DFT results

| crystal | system | theory | remark | result |
|---|---|---|---|---|
| (001) TiO<sub>2</sub>/ZrO<sub>2</sub> SL (anatase) | 1 and 1 cation planes in turn, stress-free, space group C2, the ideal anatase cell's axes a ≤ b | DFT-LDA | not checked against measurements | lattice constant a 3.872 Å; lattice constant b 3.872 Å; lattice constant c 10.017 Å; volume per formula unit 37.55 Å³; largest deviation of a cell angle from 90° 0.6 degrees |
| non-crystalline In–Ga–Zn oxide with [In]:[Ga]:[Zn] = 1:2:1 | O atom (bonded to 3 In and 1 Ga at 2.06 to 2.37 Å), defect-free, quenched sample 4 | r2SCAN meta-GGA | such values missed their lab check; a learned potential made the glass | quadrupole coupling C_Q of ¹⁷O -2.98 MHz; field-gradient asymmetry η 0.88 |
| (001)-stacked superlattice of perovskite-structured SrTiO<sub>3</sub> and CaHfO<sub>3</sub> | 1 and 1 cation planes in turn, stress-free, space group Pc | HSE06 on r²SCAN+rVV10 geometries | not checked against measurements | theoretical band gap 4.34 eV |
| non-crystalline SiO<sub>2</sub> with 4.1 surface OH groups per square nanometer | reaction [C4H7O2]* + MoCl5 → Cl* + [C4H7O2]MoCl4 at a full inhibitor layer of butanoic acid (bound by nPrCOOH + OH* → C4H7O2* + H2O; 3.4 per nm²), less one molecule per cell,, 1.45 nm² cell | rev-vdW-DF2//r²SCAN+rVV10 | not checked against measurements; one patch of a glass that a learned potential made; the slab has a lower form | transition-state energy (relative to the separated reactants) 0.82 eV; activation barrier (from the adsorbed state) 1.84 eV; reaction energy (from the separated reactants to the adsorbed products) -0.71 eV; reaction energy (from the separated reactants to the separated products) 0.14 eV |
| gas-phase reaction e + GeCl<sub>4</sub> → GeCl<sub>3</sub> + Cl⁺ + 2e | - | B2GP-PLYP-D3(BJ)//ωB97X-D3(BJ) | not checked against measurements | thermochemical threshold energy at 0 K 16.65 eV |
| Fe single atom + V_S(top) + V_S(bottom), nearest pair, in free-standing 1T-TiS<sub>2</sub> monolayer | - | r²SCAN+rVV10 | this method missed its lab check; includes a lasting relaxation of the sheet; the empty opening is metastable | binding energy (at its deepest site, against the free atom, positive if bound) 4.25 eV; energy relative to the free atom (at the transition state for passing through) -2.70 eV; energy relative to bulk Fe (at its deepest site) 0.63 eV; energy relative to bulk Fe (at the transition state for passing through) 2.18 eV; energy relative to an adatom on the pristine sheet (at its deepest site) 0.01 eV; energy relative to an adatom on the pristine sheet (at the transition state for passing through) 1.56 eV |
| Ce-alloyed polar Pca2₁ ZrO<sub>2</sub> with Ce on 6.25% of cation sites | (001) film at 0% biaxial strain, one quasi-random Zr30Ce2O64 cell, uniform polarization reversal with the polar and spacer layers swapping roles | DFT (PBEsol) | not checked against measurements | switching barrier 32.4 meV per formula unit; energy of the reversed state relative to the start, with the dopants left in place 0.0 meV per formula unit; spontaneous polarization (half the charge switched along c) 51.3 μC/cm² |
| low-density a-InGaZnO<sub>4</sub> (ρ = 4.75 g/cm³) | Ga atom (bonded to 4 O; 3.93 Å from the defect) at interstitial H (charge +1; as a hydroxyl; nearest metals Zn at 2.4 Å, In at 2.5 Å, Zn at 2.8 Å, Zn at 2.9 Å and Ga at 3.2 Å) | r2SCAN meta-GGA | not checked against measurements; a learned potential made the glass; includes a lasting rearrangement of the glass; without the cell's charged background, about 0.2 eV higher per unit of positive charge; with the core hole its sign may differ | initial-state Ga 1s binding-energy shift (relative to its element's mean in the defect-free film) 0.09 eV; initial-state Ga 1s binding-energy shift (relative to the same atom without the defect) -0.13 eV |